DFT results

## keatite (SiO2) (P43212), Ga substituting for Si (site 1 of 2), 1 in 12
PBEsol results
energy of substitution: 5.7 eV

## Mg7Sn (I4/mmm), Al_{Sn}, 1/9 substitution
optB88-vdW results
N(E) within ~0.4 eV of EF: 0.387 states/eV per atom

## Ge4Ir2Ni(110) surface (C2/m), d_slab = 10.1 Å
HISS results
N(E) within ~0.2 eV of EF: 0.291 states/eV per atom

## InAuZrTe3 (P21/m)
SevenNet-l3i5 (machine-learned potential) results
remark: doubtful: it relaxed to a cell whose proportions differ from the given one's by over 8%
average volume per atom: 29 Å³/atom

## Cu2PdSn (Pmn21)
r²SCAN results
a: 4.405 Å
length of lattice vector b: 4.849 Å
length of lattice vector c: 5.506 Å

## La2LiO6Ru (P2_1/c), Va_{La}^{0}, 40-atom supercell, referenced to the pure elements
MACE-MPA-0 (machine-learned potential) results
remark: not the ground state
E_form: 9.7 eV

## AgIn5 (P4/mmm)
SevenNet-l3i5 (machine-learned potential) results
heat of formation: 0.0 eV per atom

## CaGe2P2 (R-3m), Ge_{i}^{0}, 35-atom supercell, referenced to the pure elements
MACE-MPA-0 (machine-learned potential) results
remark: doubtful: it includes the strain energy of another functional's geometry
E_form: 2.4 eV